Relaxed structures from a DFT study of Cu substituting for Ni at the coincidence interface of NiAl(110) with two sheets of graphene

They can include metastable forms and reference structures, such as a clean host or a free molecule. Learned potentials proposed many of the starting structures, and made any amorphous part.

A periodic cell (Al54C80CuNi53), relaxed in r2SCAN+rVV10 with the first 58 atoms held:
188
Lattice="8.5725 0 0 0 12.1234 0 -4.1205 0 20.717" pbc="T T T"
C -2.242 1.199 15.523
C -0.816 1.199 15.523
C 2.044 1.199 15.521
C 3.47 1.199 15.521
C -2.959 2.412 15.52
C -0.099 2.412 15.523
C 1.327 2.412 15.523
C 4.187 2.412 15.52
C -2.242 3.624 15.518
C -0.817 3.624 15.521
C 2.045 3.624 15.52
C 3.47 3.624 15.517
C -2.959 4.836 15.518
C -0.098 4.836 15.52
C 1.327 4.836 15.518
C 4.188 4.836 15.517
C -2.242 6.049 15.521
C -0.816 6.049 15.519
C 2.044 6.049 15.517
C 3.47 6.049 15.518
C -2.959 7.262 15.518
C -0.098 7.261 15.52
C 1.327 7.261 15.518
C 4.188 7.262 15.517
C -2.242 8.473 15.518
C -0.817 8.473 15.521
C 2.045 8.473 15.52
C 3.47 8.473 15.517
C -2.959 9.685 15.52
C -0.099 9.686 15.523
C 1.327 9.686 15.523
C 4.187 9.686 15.52
C -2.242 10.898 15.523
C -0.816 10.898 15.523
C 2.044 10.899 15.521
C 3.47 10.899 15.521
C -2.96 12.11 15.522
C -0.098 12.11 15.523
C 1.327 12.11 15.521
C 4.188 12.11 15.52
Al -2.02 2.006 19.077
Al 0.838 2.009 19.075
Al 3.696 2.007 19.075
Al -2.019 6.049 19.073
Al 0.839 6.049 19.079
Al 3.695 6.049 19.073
Al -2.02 10.091 19.077
Al 0.838 10.088 19.075
Al 3.696 10.09 19.075
Ni -3.449 4.03 19.255
Ni -0.593 4.028 19.253
Ni 2.267 4.027 19.254
Ni -3.449 8.068 19.255
Ni -0.593 8.07 19.253
Ni 2.267 8.07 19.254
Ni -3.45 12.11 19.255
Ni -0.588 12.11 19.254
Ni 2.263 12.11 19.255
Al 2.1 12.11 0.449
Al 7.815 12.11 0.45
Ni 0.671 2.007 0.473
Ni 3.53 2.006 0.474
Ni 6.387 2.008 0.473
Al 2.101 4.028 0.451
Al 4.957 4.029 0.451
Al 7.815 4.029 0.451
Ni 0.673 6.049 0.476
Ni 3.528 6.049 0.477
Ni 6.386 6.049 0.476
Al 2.101 8.069 0.451
Al 4.957 8.069 0.451
Al 7.815 8.069 0.451
Ni 0.671 10.09 0.473
Ni 3.53 10.091 0.474
Ni 6.387 10.089 0.473
Al 4.958 12.11 0.451
Al 2.099 2.008 2.481
Al 4.959 2.008 2.482
Al 7.815 2.008 2.483
Ni 0.672 4.029 2.467
Ni 3.529 4.028 2.468
Ni 6.386 4.029 2.467
Al 2.102 6.049 2.49
Al 4.956 6.049 2.49
Al 7.816 6.049 2.484
Ni 0.672 8.069 2.467
Ni 3.529 8.07 2.468
Ni 6.386 8.069 2.467
Al 2.099 10.089 2.481
Al 4.959 10.089 2.482
Al 7.815 10.089 2.483
Ni 0.671 12.11 2.463
Ni 3.529 12.11 2.466
Ni 6.387 12.11 2.464
Ni 0.673 2.007 4.509
Ni 3.529 2.002 4.505
Ni 6.384 2.007 4.51
Al -0.758 4.028 4.497
Al 2.101 4.028 4.499
Al 4.957 4.028 4.499
Ni 0.667 6.049 4.514
Ni 3.529 6.049 4.531
Ni 6.391 6.048 4.514
Al -0.758 8.069 4.498
Al 2.101 8.069 4.499
Al 4.957 8.07 4.498
Ni 0.673 10.09 4.51
Ni 3.529 10.095 4.505
Ni 6.384 10.09 4.51
Al -0.757 12.11 4.492
Al 2.099 12.11 4.495
Al 4.959 12.11 4.495
Al -0.757 2.011 6.52
Al 2.099 2.006 6.525
Al 4.958 2.006 6.525
Ni 0.672 4.033 6.51
Ni 3.529 4.031 6.511
Ni 6.385 4.033 6.51
Al -0.758 6.049 6.544
Al 2.097 6.049 6.536
Al 4.96 6.048 6.534
Ni 0.672 8.064 6.51
Ni 3.529 8.066 6.511
Ni 6.385 8.065 6.511
Al -0.757 10.086 6.52
Al 2.099 10.091 6.525
Al 4.958 10.091 6.525
Ni 0.669 12.11 6.504
Ni 3.528 12.11 6.508
Ni 6.39 12.11 6.504
Ni 0.658 1.992 8.438
Ni 3.527 2.005 8.439
Ni 6.401 1.994 8.436
Ni 0.658 10.105 8.438
Ni 3.527 10.092 8.439
Ni 6.401 10.103 8.436
Ni 0.689 6.049 8.454
Ni 6.366 6.049 8.451
Al -0.758 4.029 8.628
Al 2.071 3.986 8.616
Al 4.985 3.984 8.621
Cu 3.531 6.049 8.595
Al -0.758 8.069 8.628
Al 2.071 8.111 8.617
Al 4.985 8.114 8.621
Al -0.759 12.11 8.626
Al 2.101 12.11 8.622
Al 4.958 12.11 8.618
C -1.533 0.007 12.182
C 1.328 0.007 12.179
C 2.753 0.007 12.178
C 5.614 0.007 12.182
C -0.815 1.219 12.183
C 0.609 1.219 12.18
C 3.472 1.219 12.181
C 4.896 1.219 12.183
C -1.534 2.431 12.184
C 1.329 2.431 12.183
C 2.752 2.431 12.183
C 5.615 2.431 12.185
C -0.815 3.643 12.184
C 0.61 3.643 12.184
C 3.471 3.643 12.186
C 4.896 3.643 12.184
C -1.533 4.856 12.187
C 1.328 4.856 12.185
C 2.753 4.856 12.185
C 5.615 4.856 12.189
C -0.814 6.068 12.189
C 0.609 6.068 12.184
C 3.472 6.068 12.187
C 4.896 6.068 12.191
C -1.533 7.28 12.187
C 1.328 7.28 12.185
C 2.753 7.28 12.186
C 5.615 7.28 12.189
C -0.815 8.493 12.184
C 0.61 8.493 12.184
C 3.471 8.493 12.186
C 4.896 8.493 12.185
C -1.534 9.706 12.184
C 1.329 9.705 12.183
C 2.752 9.705 12.183
C 5.615 9.706 12.185
C -0.815 10.917 12.183
C 0.609 10.917 12.181
C 3.472 10.917 12.181
C 4.896 10.917 12.183

A periodic cell (Al54C80CuNi53), relaxed in r2SCAN+rVV10 with the first 58 atoms held:
188
Lattice="8.5725 0 0 0 12.1234 0 -4.1205 0 20.717" pbc="T T T"
C -2.242 1.199 15.523
C -0.816 1.199 15.523
C 2.044 1.199 15.521
C 3.47 1.199 15.521
C -2.959 2.412 15.52
C -0.099 2.412 15.523
C 1.327 2.412 15.523
C 4.187 2.412 15.52
C -2.242 3.624 15.518
C -0.817 3.624 15.521
C 2.045 3.624 15.52
C 3.47 3.624 15.517
C -2.959 4.836 15.518
C -0.098 4.836 15.52
C 1.327 4.836 15.518
C 4.188 4.836 15.517
C -2.242 6.049 15.521
C -0.816 6.049 15.519
C 2.044 6.049 15.517
C 3.47 6.049 15.518
C -2.959 7.262 15.518
C -0.098 7.261 15.52
C 1.327 7.261 15.518
C 4.188 7.262 15.517
C -2.242 8.473 15.518
C -0.817 8.473 15.521
C 2.045 8.473 15.52
C 3.47 8.473 15.517
C -2.959 9.685 15.52
C -0.099 9.686 15.523
C 1.327 9.686 15.523
C 4.187 9.686 15.52
C -2.242 10.898 15.523
C -0.816 10.898 15.523
C 2.044 10.899 15.521
C 3.47 10.899 15.521
C -2.96 12.11 15.522
C -0.098 12.11 15.523
C 1.327 12.11 15.521
C 4.188 12.11 15.52
Al -2.02 2.006 19.077
Al 0.838 2.009 19.075
Al 3.696 2.007 19.075
Al -2.019 6.049 19.073
Al 0.839 6.049 19.079
Al 3.695 6.049 19.073
Al -2.02 10.091 19.077
Al 0.838 10.088 19.075
Al 3.696 10.09 19.075
Ni -3.449 4.03 19.255
Ni -0.593 4.028 19.253
Ni 2.267 4.027 19.254
Ni -3.449 8.068 19.255
Ni -0.593 8.07 19.253
Ni 2.267 8.07 19.254
Ni -3.45 12.11 19.255
Ni -0.588 12.11 19.254
Ni 2.263 12.11 19.255
Al 2.101 4.028 0.45
Al 4.957 4.029 0.449
Al 7.816 4.029 0.449
Ni 0.672 2.008 0.473
Ni 3.529 2.008 0.473
Ni 6.387 2.009 0.473
Ni 0.672 6.049 0.472
Ni 3.528 6.049 0.473
Ni 6.388 6.048 0.473
Al 2.101 8.07 0.451
Al 4.958 8.069 0.451
Al 7.815 8.07 0.451
Ni 0.67 10.09 0.476
Ni 3.531 10.09 0.476
Ni 6.387 10.09 0.477
Al 2.101 12.11 0.45
Al 4.958 12.111 0.453
Al 7.814 12.111 0.451
Al 2.1 2.008 2.483
Al 4.957 2.008 2.482
Al 7.816 2.008 2.481
Ni 0.672 4.029 2.463
Ni 3.529 4.029 2.463
Ni 6.387 4.029 2.466
Al 4.957 6.05 2.481
Al 7.817 6.05 2.481
Al 2.1 6.05 2.483
Ni 0.671 8.071 2.467
Ni 3.53 8.071 2.467
Ni 6.387 8.069 2.468
Al 2.101 10.091 2.484
Al 4.96 10.091 2.49
Al 7.814 10.091 2.49
Ni 0.671 12.111 2.467
Ni 3.53 12.111 2.467
Ni 6.387 12.112 2.469
Ni 0.67 2.009 4.509
Ni 3.531 2.009 4.509
Ni 6.387 2.015 4.505
Al -0.756 4.03 4.495
Al 2.101 4.03 4.492
Al 4.957 4.03 4.495
Ni 6.387 6.044 4.504
Ni 0.67 6.05 4.509
Ni 3.531 6.05 4.509
Al -0.758 8.07 4.498
Al 2.101 8.071 4.498
Al 4.959 8.07 4.498
Ni 0.676 10.091 4.513
Ni 3.524 10.091 4.514
Ni 6.387 10.092 4.531
Al -0.757 12.113 4.499
Al 2.1 12.112 4.497
Al 4.959 12.113 4.499
Al -0.756 2.011 6.525
Al 2.1 2.006 6.519
Al 4.957 2.011 6.525
Ni 0.675 4.03 6.504
Ni 3.526 4.03 6.504
Ni 6.387 4.03 6.508
Al -0.756 6.05 6.524
Al 4.957 6.05 6.524
Al 2.1 6.054 6.521
Ni 0.67 8.076 6.51
Ni 3.531 8.076 6.51
Ni 6.387 8.075 6.511
Al -0.753 10.092 6.534
Al 2.1 10.092 6.544
Al 4.955 10.092 6.534
Ni 0.671 12.108 6.51
Ni 3.53 12.108 6.51
Ni 6.387 12.109 6.511
Ni 0.688 2.024 8.437
Ni 3.513 2.024 8.437
Ni 6.387 2.013 8.438
Ni 0.683 6.036 8.438
Ni 3.518 6.036 8.438
Ni 6.387 6.05 8.437
Ni 0.653 10.093 8.453
Ni 3.548 10.093 8.452
Al -0.73 0.033 8.617
Al 4.931 0.033 8.619
Al -0.758 4.029 8.62
Al 2.101 4.032 8.625
Al 4.959 4.029 8.62
Al -0.728 8.029 8.621
Al 4.93 8.028 8.62
Al 2.101 8.071 8.624
Cu 6.387 10.09 8.591
Al 2.101 12.111 8.63
C -0.845 1.178 12.185
C 0.579 1.178 12.182
C 3.441 1.178 12.183
C 4.866 1.178 12.185
C -1.564 2.389 12.181
C 1.298 2.389 12.181
C 2.722 2.39 12.181
C 5.585 2.389 12.182
C -0.845 3.602 12.178
C 0.58 3.602 12.179
C 3.441 3.602 12.179
C 4.866 3.602 12.178
C -1.564 4.815 12.18
C 1.298 4.814 12.178
C 2.723 4.814 12.177
C 5.584 4.815 12.181
C -0.845 6.027 12.184
C 0.579 6.027 12.179
C 3.442 6.027 12.179
C 4.865 6.027 12.184
C -1.564 7.239 12.186
C 1.298 7.239 12.182
C 2.723 7.239 12.182
C 5.584 7.239 12.186
C -0.845 8.451 12.187
C 0.58 8.451 12.186
C 3.441 8.451 12.187
C 4.866 8.451 12.186
C -1.564 9.664 12.19
C 1.298 9.664 12.187
C 2.722 9.664 12.188
C 5.585 9.664 12.191
C -0.845 10.876 12.191
C 0.579 10.876 12.187
C 3.441 10.876 12.187
C 4.865 10.876 12.19
C -1.563 12.088 12.188
C 1.298 12.088 12.184
C 2.723 12.088 12.183
C 5.584 12.088 12.188

A periodic cell (Al54C80CuNi53), relaxed in r2SCAN+rVV10 with the first 58 atoms held:
188
Lattice="8.5725 0 0 0 12.1234 0 -4.1205 0 20.717" pbc="T T T"
C -2.242 1.199 15.523
C -0.816 1.199 15.523
C 2.044 1.199 15.521
C 3.47 1.199 15.521
C -2.959 2.412 15.52
C -0.099 2.412 15.523
C 1.327 2.412 15.523
C 4.187 2.412 15.52
C -2.242 3.624 15.518
C -0.817 3.624 15.521
C 2.045 3.624 15.52
C 3.47 3.624 15.517
C -2.959 4.836 15.518
C -0.098 4.836 15.52
C 1.327 4.836 15.518
C 4.188 4.836 15.517
C -2.242 6.049 15.521
C -0.816 6.049 15.519
C 2.044 6.049 15.517
C 3.47 6.049 15.518
C -2.959 7.262 15.518
C -0.098 7.261 15.52
C 1.327 7.261 15.518
C 4.188 7.262 15.517
C -2.242 8.473 15.518
C -0.817 8.473 15.521
C 2.045 8.473 15.52
C 3.47 8.473 15.517
C -2.959 9.685 15.52
C -0.099 9.686 15.523
C 1.327 9.686 15.523
C 4.187 9.686 15.52
C -2.242 10.898 15.523
C -0.816 10.898 15.523
C 2.044 10.899 15.521
C 3.47 10.899 15.521
C -2.96 12.11 15.522
C -0.098 12.11 15.523
C 1.327 12.11 15.521
C 4.188 12.11 15.52
Al -2.02 2.006 19.077
Al 0.838 2.009 19.075
Al 3.696 2.007 19.075
Al -2.019 6.049 19.073
Al 0.839 6.049 19.079
Al 3.695 6.049 19.073
Al -2.02 10.091 19.077
Al 0.838 10.088 19.075
Al 3.696 10.09 19.075
Ni -3.449 4.03 19.255
Ni -0.593 4.028 19.253
Ni 2.267 4.027 19.254
Ni -3.449 8.068 19.255
Ni -0.593 8.07 19.253
Ni 2.267 8.07 19.254
Ni -3.45 12.11 19.255
Ni -0.588 12.11 19.254
Ni 2.263 12.11 19.255
Al 4.957 4.028 0.449
Al 2.101 8.07 0.446
Ni 0.672 2.007 0.476
Ni 3.53 2.008 0.476
Ni 6.387 2.008 0.48
Al 2.101 4.028 0.451
Al 7.816 4.028 0.45
Ni 0.672 6.048 0.472
Ni 3.529 6.048 0.472
Ni 6.388 6.05 0.474
Al 4.959 8.069 0.45
Al 7.815 8.069 0.451
Ni 0.671 10.091 0.473
Ni 3.53 10.09 0.473
Ni 6.387 10.089 0.475
Al 2.101 12.111 0.451
Al 4.958 12.111 0.451
Al 7.815 12.111 0.45
Al 2.101 2.008 2.486
Al 4.957 2.008 2.487
Al 7.816 2.008 2.487
Ni 0.671 4.028 2.466
Ni 3.53 4.028 2.466
Ni 6.386 4.028 2.465
Al 2.1 6.047 2.483
Al 4.957 6.048 2.483
Al 7.817 6.048 2.484
Ni 0.679 8.07 2.457
Ni 3.522 8.07 2.457
Ni 6.387 8.07 2.471
Al 2.1 10.092 2.483
Al 4.957 10.091 2.484
Al 7.816 10.091 2.484
Ni 0.671 12.111 2.466
Ni 3.53 12.111 2.467
Ni 6.387 12.112 2.465
Ni 0.671 2.009 4.516
Ni 3.529 2.008 4.516
Ni 6.387 2.008 4.519
Al -0.756 4.027 4.497
Al 2.101 4.029 4.495
Al 4.957 4.027 4.497
Ni 0.674 6.049 4.515
Ni 3.527 6.049 4.515
Ni 6.387 6.045 4.509
Al -0.743 8.07 4.481
Al 2.1 8.07 4.499
Al 4.944 8.07 4.481
Ni 0.674 10.091 4.514
Ni 3.527 10.091 4.514
Ni 6.387 10.096 4.51
Al -0.756 12.113 4.498
Al 2.1 12.112 4.495
Al 4.957 12.113 4.498
Al -0.757 2.009 6.534
Al 2.1 2.009 6.531
Al 4.958 2.009 6.534
Ni 0.68 4.022 6.51
Ni 3.521 4.022 6.51
Ni 6.387 4.03 6.51
Al -0.74 6.025 6.531
Al 4.941 6.025 6.531
Al 2.1 6.051 6.535
Ni 0.672 8.07 6.512
Ni 3.529 8.07 6.512
Al -0.74 10.117 6.532
Al 2.1 10.09 6.533
Al 4.941 10.117 6.532
Ni 0.681 12.119 6.51
Ni 3.52 12.119 6.511
Ni 6.387 12.11 6.51
Cu 6.387 8.071 6.551
Ni 0.678 2.009 8.448
Ni 3.523 2.008 8.447
Ni 6.387 2.011 8.449
Ni 6.387 6.053 8.446
Ni 0.673 10.092 8.45
Ni 3.527 10.092 8.449
Ni 6.387 10.087 8.447
Ni 0.668 6.05 8.45
Ni 3.533 6.05 8.45
Al -0.754 4.026 8.626
Al 2.101 4.034 8.629
Al 4.955 4.025 8.627
Al 2.101 8.069 8.623
Al -0.756 12.115 8.623
Al 2.1 12.11 8.635
Al 4.957 12.115 8.624
Al -0.74 8.072 8.685
Al 4.941 8.072 8.686
C -1.525 0.017 12.185
C 1.336 0.017 12.182
C 2.761 0.017 12.181
C 5.623 0.017 12.185
C -0.806 1.23 12.185
C 0.618 1.23 12.182
C 3.48 1.23 12.182
C 4.904 1.23 12.184
C -1.526 2.441 12.183
C 1.337 2.442 12.182
C 2.761 2.442 12.182
C 5.623 2.441 12.183
C -0.807 3.654 12.181
C 0.618 3.654 12.182
C 3.479 3.654 12.183
C 4.904 3.654 12.181
C -1.525 4.867 12.184
C 1.336 4.867 12.182
C 2.761 4.866 12.182
C 5.623 4.867 12.185
C -0.806 6.079 12.188
C 0.617 6.079 12.183
C 3.48 6.079 12.184
C 4.904 6.079 12.188
C -1.525 7.29 12.188
C 1.336 7.291 12.185
C 2.761 7.291 12.185
C 5.623 7.29 12.188
C -0.807 8.504 12.187
C 0.618 8.504 12.187
C 3.479 8.504 12.187
C 4.904 8.504 12.186
C -1.526 9.716 12.188
C 1.337 9.716 12.187
C 2.761 9.716 12.186
C 5.623 9.716 12.188
C -0.806 10.928 12.187
C 0.618 10.928 12.184
C 3.48 10.928 12.184
C 4.904 10.928 12.187

A periodic cell (Al54C80CuNi53), relaxed in r2SCAN+rVV10 with the first 58 atoms held:
188
Lattice="8.5725 0 0 0 12.1234 0 -4.1205 0 20.717" pbc="T T T"
C -2.242 1.199 15.523
C -0.816 1.199 15.523
C 2.044 1.199 15.521
C 3.47 1.199 15.521
C -2.959 2.412 15.52
C -0.099 2.412 15.523
C 1.327 2.412 15.523
C 4.187 2.412 15.52
C -2.242 3.624 15.518
C -0.817 3.624 15.521
C 2.045 3.624 15.52
C 3.47 3.624 15.517
C -2.959 4.836 15.518
C -0.098 4.836 15.52
C 1.327 4.836 15.518
C 4.188 4.836 15.517
C -2.242 6.049 15.521
C -0.816 6.049 15.519
C 2.044 6.049 15.517
C 3.47 6.049 15.518
C -2.959 7.262 15.518
C -0.098 7.261 15.52
C 1.327 7.261 15.518
C 4.188 7.262 15.517
C -2.242 8.473 15.518
C -0.817 8.473 15.521
C 2.045 8.473 15.52
C 3.47 8.473 15.517
C -2.959 9.685 15.52
C -0.099 9.686 15.523
C 1.327 9.686 15.523
C 4.187 9.686 15.52
C -2.242 10.898 15.523
C -0.816 10.898 15.523
C 2.044 10.899 15.521
C 3.47 10.899 15.521
C -2.96 12.11 15.522
C -0.098 12.11 15.523
C 1.327 12.11 15.521
C 4.188 12.11 15.52
Al -2.02 2.006 19.077
Al 0.838 2.009 19.075
Al 3.696 2.007 19.075
Al -2.019 6.049 19.073
Al 0.839 6.049 19.079
Al 3.695 6.049 19.073
Al -2.02 10.091 19.077
Al 0.838 10.088 19.075
Al 3.696 10.09 19.075
Ni -3.449 4.03 19.255
Ni -0.593 4.028 19.253
Ni 2.267 4.027 19.254
Ni -3.449 8.068 19.255
Ni -0.593 8.07 19.253
Ni 2.267 8.07 19.254
Ni -3.45 12.11 19.255
Ni -0.588 12.11 19.254
Ni 2.263 12.11 19.255
Al 2.101 4.028 0.449
Al 4.958 4.028 0.449
Al 7.815 4.028 0.449
Ni 0.671 2.008 0.474
Ni 3.53 2.007 0.473
Ni 6.386 2.007 0.473
Ni 0.672 6.047 0.473
Ni 3.529 6.049 0.473
Ni 6.387 6.049 0.473
Al 2.1 8.069 0.451
Al 4.958 8.069 0.45
Al 7.816 8.069 0.452
Ni 0.672 10.09 0.477
Ni 3.528 10.089 0.476
Ni 6.388 10.089 0.476
Al 2.101 12.11 0.451
Al 4.958 12.109 0.452
Al 7.815 12.11 0.451
Al 2.101 2.007 2.482
Al 4.958 2.006 2.483
Al 7.815 2.007 2.482
Ni 0.672 4.027 2.466
Ni 3.53 4.028 2.463
Ni 6.386 4.028 2.463
Al 2.101 6.048 2.481
Al 4.958 6.049 2.482
Al 7.815 6.048 2.481
Ni 0.672 8.068 2.469
Ni 3.529 8.069 2.467
Ni 6.387 8.069 2.467
Al 2.099 10.089 2.49
Al 4.958 10.089 2.485
Al 7.817 10.089 2.49
Ni 0.672 12.11 2.468
Ni 3.528 12.109 2.468
Ni 6.387 12.109 2.468
Ni 0.672 2.013 4.505
Ni 3.527 2.006 4.51
Ni 6.389 2.007 4.51
Al -0.759 4.027 4.495
Al 2.102 4.027 4.495
Al 4.958 4.027 4.492
Ni 0.671 6.042 4.505
Ni 3.527 6.048 4.509
Ni 6.389 6.048 4.51
Al -0.756 8.068 4.499
Al 2.1 8.068 4.499
Al 4.958 8.068 4.498
Ni 0.672 10.089 4.531
Ni 3.534 10.089 4.514
Ni 6.382 10.089 4.514
Al -0.756 12.11 4.499
Al 2.099 12.11 4.499
Al 4.958 12.109 4.498
Al -0.758 2.008 6.525
Al 2.101 2.007 6.525
Al 4.958 2.002 6.52
Ni 0.672 4.027 6.508
Ni 3.533 4.027 6.504
Ni 6.383 4.027 6.504
Al -0.758 6.046 6.526
Al 2.101 6.046 6.524
Al 4.958 6.051 6.519
Ni 0.672 8.071 6.511
Ni 3.528 8.073 6.511
Ni 6.388 8.073 6.51
Al -0.76 10.088 6.534
Al 2.103 10.088 6.535
Al 4.958 10.089 6.546
Ni 0.671 12.106 6.512
Ni 3.527 12.104 6.511
Ni 6.389 12.104 6.511
Ni 0.67 2.007 8.439
Ni 3.543 2.022 8.437
Ni 6.374 2.021 8.438
Ni 0.675 6.046 8.44
Ni 3.544 6.033 8.435
Ni 6.369 6.032 8.438
Ni 3.508 10.087 8.452
Ni 6.41 10.089 8.454
Al -0.786 0.029 8.623
Al 2.13 0.029 8.62
Al -0.756 4.029 8.617
Al 2.099 4.026 8.62
Al 4.958 4.026 8.629
Al -0.785 8.022 8.617
Al 2.129 8.025 8.621
Al 4.958 8.071 8.628
Cu 0.669 10.089 8.594
Al 4.957 12.107 8.625
C -2.25 1.181 12.184
C 0.612 1.181 12.185
C 2.036 1.18 12.187
C 4.898 1.18 12.185
C -1.531 2.392 12.182
C -0.107 2.392 12.183
C 2.755 2.392 12.183
C 4.179 2.392 12.183
C -2.25 3.605 12.18
C 0.611 3.605 12.181
C 2.036 3.605 12.18
C 4.898 3.605 12.179
C -1.532 4.817 12.178
C -0.107 4.817 12.179
C 2.755 4.818 12.181
C 4.179 4.818 12.181
C -2.251 6.029 12.179
C 0.612 6.029 12.179
C 2.036 6.029 12.183
C 4.898 6.029 12.183
C -1.532 7.242 12.181
C -0.107 7.242 12.182
C 2.755 7.241 12.184
C 4.179 7.241 12.184
C -2.25 8.454 12.185
C 0.611 8.454 12.186
C 2.036 8.454 12.185
C 4.898 8.454 12.183
C -1.531 9.667 12.187
C -0.107 9.666 12.188
C 2.755 9.667 12.188
C 4.179 9.667 12.188
C -2.25 10.878 12.187
C 0.612 10.878 12.188
C 2.036 10.878 12.19
C 4.898 10.878 12.188
C -1.532 12.091 12.184
C -0.107 12.091 12.185
C 2.755 12.091 12.188
C 4.179 12.091 12.188

A slab (Al54C80CuNi53), relaxed in r2SCAN+rVV10 with the first 58 atoms held:
188
Lattice="8.5725 0 0 0 12.1234 0 0 0 30.2" pbc="T T F"
C 2.044 1.199 9.864
C 3.47 1.199 9.864
C 6.331 1.199 9.865
C 7.757 1.199 9.866
C 1.327 2.412 9.865
C 4.187 2.412 9.863
C 5.614 2.412 9.862
C 8.474 2.412 9.865
C 2.045 3.624 9.863
C 3.47 3.624 9.86
C 6.331 3.624 9.861
C 7.756 3.624 9.864
C 1.327 4.836 9.861
C 4.188 4.836 9.86
C 5.614 4.836 9.861
C 8.475 4.836 9.862
C 2.044 6.049 9.86
C 3.47 6.049 9.861
C 6.331 6.049 9.863
C 7.757 6.049 9.862
C 1.327 7.261 9.861
C 4.188 7.262 9.86
C 5.614 7.262 9.861
C 8.475 7.261 9.862
C 2.045 8.473 9.863
C 3.47 8.473 9.86
C 6.331 8.473 9.861
C 7.756 8.473 9.864
C 1.327 9.686 9.865
C 4.187 9.686 9.863
C 5.614 9.685 9.862
C 8.474 9.686 9.865
C 2.044 10.899 9.864
C 3.47 10.899 9.864
C 6.331 10.898 9.865
C 7.757 10.898 9.866
C 1.327 12.11 9.864
C 4.188 12.11 9.863
C 5.613 12.11 9.865
C 8.475 12.11 9.866
Al 0.838 2.009 13.417
Al 3.696 2.007 13.418
Al 6.553 2.006 13.42
Al 0.839 6.049 13.422
Al 3.695 6.049 13.416
Al 6.554 6.049 13.416
Al 0.838 10.088 13.417
Al 3.696 10.09 13.418
Al 6.553 10.091 13.42
Ni 2.267 4.027 13.597
Ni 5.124 4.03 13.598
Ni 7.98 4.028 13.596
Ni 2.267 8.07 13.597
Ni 5.124 8.068 13.598
Ni 7.98 8.07 13.596
Ni 2.263 12.11 13.598
Ni 5.123 12.11 13.597
Ni 7.985 12.11 13.596
C 0.664 1.112 6.492
C 3.526 1.113 6.492
C 4.951 1.112 6.492
C 7.812 1.113 6.493
C 1.383 2.325 6.491
C 2.808 2.325 6.491
C 5.669 2.325 6.491
C 7.094 2.325 6.491
C 0.664 3.537 6.489
C 3.526 3.537 6.489
C 4.951 3.537 6.489
C 7.812 3.537 6.489
C 1.383 4.75 6.487
C 2.808 4.749 6.487
C 5.669 4.75 6.487
C 7.094 4.749 6.487
C 0.664 5.962 6.485
C 3.526 5.962 6.485
C 4.951 5.962 6.486
C 7.812 5.962 6.486
C 1.383 7.174 6.485
C 2.808 7.174 6.485
C 5.669 7.174 6.486
C 7.094 7.174 6.486
C 0.664 8.386 6.487
C 3.526 8.387 6.487
C 4.951 8.386 6.487
C 7.812 8.387 6.487
C 1.383 9.599 6.489
C 2.808 9.599 6.489
C 5.669 9.599 6.489
C 7.094 9.599 6.489
C 0.664 10.811 6.491
C 3.526 10.811 6.491
C 4.951 10.811 6.491
C 7.812 10.811 6.491
C 1.383 12.024 6.492
C 2.808 12.023 6.492
C 5.669 12.024 6.493
C 7.094 12.023 6.492
Ni 2.265 2.007 15.532
Ni 5.124 2.009 15.533
Ni 7.982 2.007 15.532
Al 0.837 4.028 15.51
Al 3.695 4.028 15.51
Al 6.553 4.028 15.51
Ni 2.266 6.049 15.532
Ni 5.124 6.048 15.533
Ni 7.981 6.049 15.532
Al 0.837 8.07 15.511
Al 3.695 8.07 15.512
Al 6.552 8.07 15.512
Ni 2.267 10.09 15.536
Ni 5.124 10.09 15.537
Ni 7.981 10.09 15.536
Al 0.837 12.11 15.513
Al 3.695 12.11 15.512
Al 6.553 12.11 15.511
Al 0.838 2.007 17.543
Al 3.694 2.007 17.541
Al 6.553 2.007 17.541
Ni 2.266 4.028 17.522
Ni 5.124 4.028 17.525
Ni 7.982 4.028 17.522
Al 0.837 6.05 17.542
Al 3.695 6.049 17.541
Al 6.553 6.049 17.541
Ni 2.267 8.07 17.526
Ni 5.124 8.069 17.528
Ni 7.981 8.07 17.526
Al 0.838 10.09 17.545
Ni 2.267 12.11 17.527
Ni 5.124 12.111 17.527
Ni 7.98 12.11 17.527
Al 3.697 10.09 17.55
Al 6.551 10.09 17.55
Ni 2.268 2.008 19.567
Ni 5.124 2.014 19.563
Ni 7.979 2.007 19.567
Al 0.837 4.028 19.55
Al 3.694 4.028 19.553
Al 6.554 4.028 19.553
Ni 2.268 6.049 19.567
Ni 5.124 6.043 19.563
Ni 7.979 6.049 19.567
Al 0.837 8.069 19.557
Al 3.696 8.069 19.558
Al 6.552 8.069 19.558
Ni 2.262 10.09 19.573
Ni 5.124 10.09 19.59
Ni 7.986 10.09 19.573
Al 0.837 12.11 19.557
Al 3.696 12.111 19.558
Al 6.552 12.111 19.558
Al 0.838 2.004 21.575
Al 3.694 2.009 21.581
Al 6.553 2.009 21.581
Ni 2.263 4.028 21.563
Ni 5.124 4.028 21.567
Ni 7.985 4.028 21.563
Al 3.694 6.048 21.581
Al 6.553 6.048 21.581
Al 0.837 6.053 21.575
Ni 2.268 8.074 21.571
Ni 5.124 8.072 21.571
Ni 7.98 8.074 21.571
Al 0.837 10.09 21.602
Al 3.692 10.09 21.591
Al 6.556 10.09 21.591
Ni 2.268 12.106 21.571
Ni 5.124 12.107 21.572
Ni 7.98 12.106 21.571
Ni 2.251 2.023 23.49
Ni 5.124 2.009 23.492
Ni 7.997 2.022 23.489
Ni 2.251 6.034 23.489
Ni 5.124 6.047 23.492
Ni 7.996 6.034 23.49
Ni 2.287 10.09 23.507
Ni 7.96 10.09 23.507
Cu 5.124 10.09 23.645
Al 3.667 0.032 23.685
Al 6.581 0.032 23.686
Al 0.838 4.028 23.693
Al 3.696 4.028 23.683
Al 6.552 4.028 23.683
Al 3.667 8.025 23.686
Al 6.581 8.025 23.685
Al 0.837 8.071 23.692
Al 0.838 12.109 23.692
